diamond cubic Si (Fd-3m), Sb on Si's site next to interstitial C, charge 0, spin 1/2, about Cs symmetry, nucleus: Si with 3 Si at 2.35 to 2.37 Å and 1 Sb at 2.66 Å, 5.86 Å from the atom with the most spin
functional: HSE06 hybrid DFT
Voronoi atomic spin population ρ: 0.095 electrons
net s-electron spin within the atom's projector augmented-wave sphere: 0.011 electrons
integrated p spin density inside the atomic PAW sphere: 0.034 electrons